Computed values

## O4 Sn3 (P2₁/c), chlorine-for-oxygen substitution (ClO), at (0.23, 0.68, 0.5), Wyckoff 4e, for the growth condition that minimizes the defect's E_f
r2SCAN+rVV10 with HSE06 band edges results
formation energy with Fermi level at valence band top (charge +1): -0.09 eV

## tausonite (SrTiO₃), aluminum-for-titanium substitution (AlTi), defect formation energy minimized over growth conditions
r2SCAN with HSE06 band edges results
remark: further charges may be stable; The perfect crystal gains by a distortion that a defect or a carrier set off in another calculation, so it is probably unstable at 0 K, and these numbers are for the undistorted form
formation energy with Fermi level at valence band top (charge -1): 1.57 eV

## Ga4 O8 Si1 (C2/m), gallium-on-silicon antisite defect (GaSi), defect formation energy minimized over growth conditions
r2SCAN with HSE06 band edges results
remark: further charges may be stable
formation energy with Fermi level at valence band top (charge 0): 0.66 eV

## Cu1 P1 Se5 Ti1 (P1̄), selenium interstitial (Seᵢ), defect formation energy minimized over growth conditions
r2SCAN+rVV10 with HSE06 band edges results
formation energy with Fermi level at valence band top (charge -2): 3.00 eV

## Ba4B2ON4 (Cmce), La on Ba's site, site 8f at 0 0.19 0.31, in the growth that favours it most
r2SCAN with HSE06 band edges results
remark: further charges may be stable
formation energy with Fermi level at valence band top (charge +1): -2.33 eV

## scheelite-type ScVO₄, chlorine-for-oxygen substitution (Cl_{O}), defect formation energy minimized over growth conditions
r2SCAN with HSE06 band edges results
formation energy with Fermi level at valence band top (charge +1): -0.74 eV

## Hf1 O4 Zr1 (Cmmm), iron-for-hafnium substitution (FeHf), defect formation energy minimized over growth conditions
r2SCAN with HSE06 band edges results
formation energy with Fermi level at valence band top (charge +2): 0.53 eV
formation energy with Fermi level at valence band top (charge +1): 0.40 eV
formation energy with Fermi level at valence band top (charge 0): 1.59 eV
formation energy with Fermi level at valence band top (charge -1): 2.93 eV
formation energy with Fermi level at valence band top (charge -2): 6.43 eV
formation energy with Fermi level at valence band top (charge -3): 11.61 eV

## CaSc2TiO6 (R3), Sc on Ca's site, in the growth that favours it most
r2SCAN with HSE06 band edges results
remark: further charges may be stable; Its formation energy is below zero at every Fermi level, so either the crystal takes up this defect in bulk, or a competing phase that would limit it isn't listed
formation energy with Fermi level at valence band top (charge 0): -0.11 eV

## orthorhombic perovskite SrHfO₃ (Pnma), cobalt-for-hafnium substitution (CoHf), defect formation energy minimized over growth conditions
r2SCAN with HSE06 band edges results
formation energy with Fermi level at valence band top (charge -3): 11.40 eV

## Ca2 O4 Ti1 (Pnma), lanthanum-for-calcium substitution (LaCa), growth environment most conducive to this defect, lattice site 4c (0.22, 0.25, 0.49)
r2SCAN with HSE06 band edges results
remark: further charges may be stable
formation energy with Fermi level at valence band top (charge 0): 0.71 eV

## rhombohedral Bi₂Se₃ (R3̄m), oxygen-for-selenium substitution (OSe), growth environment most conducive to this defect, lattice site 6c (0, 0, 0.21)
r2SCAN+rVV10 with HSE06 band edges results
formation energy with Fermi level at valence band top (charge +2): 2.00 eV
formation energy with Fermi level at valence band top (charge 0): 1.02 eV

## In2O3 (Pbcn), Sn on In's site, in the growth that favours it most
r2SCAN with HSE06 band edges results
remark: further charges may be stable; Its formation energy is below zero at every Fermi level, so either the crystal takes up this defect in bulk, or a competing phase that would limit it isn't listed
formation energy with Fermi level at valence band top (charge +1): -2.98 eV
formation energy with Fermi level at valence band top (charge 0): -0.52 eV